Compound	Space group	Case	Method	Remark	Result
4H-SiC	-	(Cl$_{C}$–H$_{i}$) defect complex, quasi-cubic (k) C site, total magnetic moment 1 μB for q = +1 and 0 μB for q = 0, metastable configuration for q = 0	HISS + one-dimensional multiphonon theory with HSE06 coupling	depends on the cell's size; near or past the s-wave limit, so it only shows fast capture; such values missed their lab check badly, and real capture can be far faster	electron capture cross section by direct multiphonon emission at 300 K for the defect in charge state +1 2.3e-13 cm²
porous OSG (SiCOH) network of composition Si$_{27}$C$_{18}$O$_{45}$H$_{54}$ with three Si atoms for every two methyl groups	-	one NO molecule, lowest-energy site in one cell, centered 2.78 Å from the nearest atom of the pristine glass, shortest contact O–H 2.70 Å	r²SCAN+rVV10	not checked against measurements; the glass is a bond-switching model; the search can miss sites where the gas takes an electron or reacts	gas insertion energy E$_{ins}$ (w.r.t. the free gas, negative for binding) -0.26 eV; E$_{sol}$(with ZPE) − E$_{sol}$(without ZPE) 0.02 eV
amorphous gallium-zinc oxide (1:1 Ga:Zn)	-	O atom (bonded to 3 Ga; 2.65 Å from the defect) at interstitial H (charge -1; as a hydroxyl; nearest metals Ga at 2.4 Å, Ga at 2.6 Å, Zn at 2.7 Å, Ga at 2.8 Å and Ga at 2.8 Å)	DFT (r2SCAN)	such values missed their lab check; a learned potential made the glass; metals trap two of the electrons	¹⁷O C_Q 5.80 MHz; asymmetry parameter of the nuclear quadrupole interaction 0.31
cubic IrAl intermetallic	Pm-3m	vacancy-assisted lithium migration, substitutional on the Al site, paired with V_Al	DFT (r2SCAN)	-	q$_{Bader}$(Li) at the transition state 0.85 e; magnetic moment of Li at the transition state 0 μ_B; relaxation volume at the saddle point -2.6 Å³; shortest Li-Ir interatomic distance at the saddle point 2.60 Å; shortest Li-Al interatomic distance at the saddle point 2.92 Å
α-cristobalite SiO$_{2}$(101) with a single-silanol density of 4.9 × 10^14 cm⁻²	-	etch step (*NH)3SiF + HF(g) + HF(g) → (*NH)2SiF2 + *NH2 + HF(g) (HF breaking the Si-N back bond, with a second HF as the proton's relay; NH in place of three of the site's O neighbours), in-plane supercell area: 1.63 nm2	transition-state theory on r²SCAN+rVV10	this method missed its lab check on barriers; a higher saddle may lie on the way; the products lie above the transition state; the saddle covers only a later part of the step	common logarithm of the elementary-step rate constant in s⁻¹ at 25 °C, referenced to the adsorbed state 4.6; common logarithm of the elementary-step rate constant in s⁻¹ at 250 °C, referenced to the adsorbed state 8.0; common logarithm of the elementary-step rate constant in s⁻¹ at 600 °C, referenced to the adsorbed state 9.8
ZnTe (space group F-43m) doped with Sb to 1.1×10²¹ cm⁻³ (6.25% substitution of Te)	-	ordered doping with neutral centers, lattice parameters constrained to undoped r2SCAN+rVV10 values, excluding spin-orbit coupling	HSE06 on r²SCAN geometries	not checked against measurements	mean energy of the Sb p level in the valence band above the valence band edge -0.77 eV; bottom of the Sb p level in the valence band (above the valence band edge) -0.77 eV; upper edge of the Sb p band in the valence band, relative to the VBM -0.77 eV; occupation of the Sb p-like state in the valence band 100 %; share on Sb of the Sb p level in the valence band 34 %
cubic zirconium carbide (ZrC)	Fm-3m	point defect Nb$_{Zr}$, chemical-potential range limited by precipitation of the pure elements or by vacancies forming spontaneously, without other compounds as competing phases	RPBE on r²SCAN geometries	not checked against measurements	Nb impurity formation energy in the Zr-rich limit, referenced to bulk Nb -0.54 eV; Nb impurity formation energy in the C-rich limit, referenced to bulk Nb -1.41 eV
m-ZrO$_{2}$	-	(Y$_{Zr}$–Y$_{Zr}$) defect complex, most favourable atomic arrangement for each defect charge	hybrid DFT (HSE06)	not checked against measurements	formation energy relative to the unstrained crystal at -1.5% hydrostatic volume strain, defect charge 0 232 meV; formation energy relative to the unstrained crystal at +1.5% hydrostatic volume strain, defect charge 0 -222 meV; ΔE$_{form}$ (-2% biaxial strain, (001) plane, q = 0) 518 meV; ΔE$_{form}$ (+2% biaxial strain, (001) plane, q = 0) -539 meV; ΔE$_{f}$ (q = 0) at -1% strain under uniaxial stress along [100] 114 meV; ΔE$_{f}$ (q = 0) at +1% strain under uniaxial stress along [100] -121 meV
gaseous RuF6	-	name: ruthenium hexafluoride	binary-encounter-Bethe (BEB) theory on G0W0 levels//ωB97X-D3(BJ)	not checked against measurements	maximum of the total ionization cross section σ$_{ion}$(E) for electron collisions 11.4 Å²; E(σ$_{max}$) for electron-impact ionization 118 eV
amorphous indium-gallium oxide (1:5 In:Ga)	-	Ga atom (bonded to 5 O; 3.93 Å from the defect) at an O vacancy holding one H (charge -1; as H on metal; the missing O was bonded to 4 Ga; nearest metals Ga at 1.4 Å, Ga at 1.8 Å, Ga at 2.3 Å, Ga at 2.5 Å and Ga at 3.3 Å)	LAK on r²SCAN geometries	such values missed their lab check; a learned potential made the glass; it may ionize in a larger cell; metals trap two of the electrons, and in HSE06 such forms are almost never as stable as charge +1	⁷¹Ga NMR quadrupolar coupling parameter C_Q 26.4 MHz
amorphous indium gallium zinc oxide with an atomic ratio of In:Ga:Zn = 1:1:2	-	O atom (bonded to 2 In, 1 Ga and 1 Zn; 3.59 Å from the defect) at interstitial H (charge -1; as a hydroxyl; nearest metals Zn at 2.5 Å, Zn at 2.6 Å, Zn at 2.6 Å, Zn at 2.6 Å and In at 2.7 Å)	LAK on r²SCAN geometries	such values missed their lab check; a learned potential made the glass; it may ionize in a larger cell; metals trap two of the electrons, and in HSE06 such forms are almost never as stable as charge +1; includes a lasting rearrangement of the glass	¹⁷O C_Q 2.59 MHz
MgO	Fm-3m	Sb on Mg's site, charge -1, no free-carrier scattering, 1e20 defects/cm³	PBEsol (partly with r²SCAN force constants) + T-matrix and Boltzmann transport	the same calculation in r2SCAN missed its lab check on dopants that give free carriers; the defect's scattering is probably a little low; may not be converged in the phonon mesh	lattice thermal conductivity κ$_{L}$ at 300 K including only the force-constant perturbation of the defect 25.1 W/(m·K)
w-AlN	-	(Zr$_{Al}$–N$_{i}$) defect complex, charge -2, Cs symmetry, atom: the defect's N, with 5 Al, 1 Zr and 3 N as neighbours	DFT (r2SCAN)	-	maximum eigenvalue of the atom's 3×3 on-site Hessian block (all other atoms frozen) 31.7 eV/Å²; middle eigenvalue of the on-site force-constant matrix with all other atoms held fixed 22.8 eV/Å²; on-site IFC (softest axis, other atoms fixed) 17.3 eV/Å²
tetragonal P42/nmc HfO$_{2}$ with Al and Mo substituting 6.25% and 3.12% of the cations, respectively	-	zero external stress, random alloy modelled by one Hf$_{29}$Al$_{2}$MoO$_{64}$ SQS	r²SCAN+rVV10	the tetragonal cell is distorted, and is tetragonal only on average	density ρ 9.922 g/cc; effective polar optical phonon frequency 241 1/cm
cubic magnesium cadmium telluride (Mg$_{3}$CdTe$_{4}$)	P-43m	point defect Bi$_{Te}$, chemically ordered alloy	G0W0 from r²SCAN + r²SCAN+rVV10 relaxation energies	spin-orbit coupling matters here, and is left out; a charge may not be stable; the host's gap may be too narrow; not converged with the cell's size; not checked against measurements	E(3+/2+) - E$_{VBM}$ 0.40 eV
HF/H$_{3}$PO$_{4}$-mediated aqueous cleavage of the B-O bond, borosilicate glass cluster model B(OH)F-OSi(OH)$_{3}$	-	3 more waters included explicitly, 1 mol dm⁻³ etchant with its components already associated, proceeds associatively	r²SCAN-D4/SMD//B3LYP-D4	this method missed its lab check	free energy of the pre-reaction complex with respect to the isolated reactants at 25 °C 9.9 kJ mol⁻¹; first transition-state free energy with respect to infinitely separated reactants (boron–fluorine bond formation and hydrogen transfer, 25 °C) 24.4 kJ mol⁻¹; ΔG(INT1, adduct) at 25 °C relative to separated reactants -15.9 kJ mol⁻¹; free energy at 25 °C of the second activated complex (2 hydrogen transfers) relative to the sum of the individual reactant free energies -1.9 kJ mol⁻¹; relative Gibbs energy of the adduct INT2 (25 °C, separated reactants as zero) -27.0 kJ mol⁻¹; free energy of the product complex with respect to the isolated reactants at 25 °C -22.0 kJ mol⁻¹
Si dangling bond (two C, one N back bonds) with the Si exchanged for As, near the nitrided SiO$_{2}$–4H-SiC(11-20) interface	-	interface 2, depth 0.7 Å on the 4H-SiC side	TASK	one site in one model; shallow levels aren't counted	thermodynamically stable charge state over the entire 4H-SiC band gap 0.00 e
β-Ga$_{2}$O$_{3}$	-	(In$_{Ga}$–O$_{i}$) defect complex, charge -1, spin 1/2, on the Ga site with 6 O at a mean 2.00 Å, about C1 symmetry, nucleus: O with 2 Ga at 1.85 to 1.86 Å and 1 In at 2.11 Å, 2.16 Å from the atom with the most spin	PBEsol on HSE06 geometries	this charge is never the stable one	isotropic ¹⁷O HFCC -30.0 MHz; anisotropic ¹⁷O hyperfine coupling constant b (A∥ = a + 2b) -37.7 MHz; electric quadrupole interaction constant eQV_zz/h of O-17 -2.16 MHz; Voronoi atomic spin population ρ 0.219 electrons
F⁻ attack on an In(OH)F(H$_{2}$O)-NHIn(OH)$_{2}$(H$_{2}$O) cluster representing InN with In–N bond rupture in aqueous medium	-	3 additional explicit H₂O, etchant at 1 mol L⁻¹, path starting with binding of the new group at the metal center	ωB97M-V/C-PCM//B3LYP-D4	this method missed its lab check; the change with temperature is unreliable; the metal has fewer neighbors than in many solids, so may react far more easily than its film; the metal may hold too few waters; ωB97M-V's barriers on metals are below measured ones; forms with a further bridge, which can be much lower, were left out	log₁₀(k$_{TST}$/s⁻¹) per bond (80 °C, [etchant] = 1 M) 1.4
Ti(OiPr)4 adsorbed on bare β-Si3N4(0001)	-	associative (non-dissociative) adsorption at 0.67 nm⁻²	RPBE-D3//r²SCAN+rVV10	not checked against measurements; the surface is metastable, as it has a lower form	E$_{ad}$ (negative values indicate attraction to the surface) -5.20 eV
InGaZnO$_{4}$ (amorphous, low density, 4.75 g/cm³)	-	Zn atom (neighbours O at 2.00, 2.00, 2.04 and 2.18 Å; H at 1.88 Å; nearest metal In at 3.14 Å; 1.88 Å from the defect) at two interstitial H from a split H2 (charge 0; as one H on metal and a hydroxyl; the metals nearest to either H are Zn at 1.9 Å, In at 1.9 Å, Ga at 2.4 Å, In at 2.5 Å and Zn at 3.2 Å)	HSE06 on r²SCAN geometries	such values missed their lab check; a learned potential made the glass	⁶⁷Zn C_Q 12.2 MHz; asymmetry parameter of the nuclear quadrupole interaction 0.65
Zr$_{2}$Al$_{2}$O$_{7}$ with an amorphous structure	-	reaction Zr-O + H2 → Zr-H + H-O of one molecule with one Zr-O bond, at one representative 2.21 Å Zr–O bond, attacked Zr coordinated by 7 O, leaving O by 2 Al and 1 Zr at 97° and 139° to that bond	r²SCAN+rVV10	a learned potential made the glass; rough, as the saddle's unstable mode wasn't resolved; the attacked bond doesn't fully break; a higher saddle may lie on the way	ZPE correction to the TS energy (relative to the gas-phase molecule and the empty glass) 0.22 eV
substitutional Cu at the Ti site of the Σ5 (310)[001] CSL symmetric tilt boundary in rock-salt TiN	-	areal solute density 1/0.57 nm⁻²	DFT (PBEsol)	not checked against measurements	impurity segregation energy at the most favourable site with respect to a substitutional lattice site in bulk TiN (negative = exothermic) -0.91 eV
cubic Au	Fm-3m	vacancy-assisted diffusion of substitutional magnesium on gold sites, path: the lowest for long-range travel	DFT (PBEsol)	a rival form or path lies close; this method missed its lab check	migration volume ΔV$_{m}$ = ∂E$_{m}$/∂P 3.3 Å³; lowest slope of migration energy vs. tensile biaxial strain in the (111) plane among hop orientations -28 meV/%; rate of change of the diffusion barrier with equibiaxial tensile strain in the (111) plane, highest value over orientations -17 meV/%; min. dE_m/dε over orientations (uniaxial stress ∥ [100], tensile ε > 0) -59 meV/%; largest (most positive) strain coefficient of the migration energy among orientations, under uniaxial tension along [100] 29 meV/%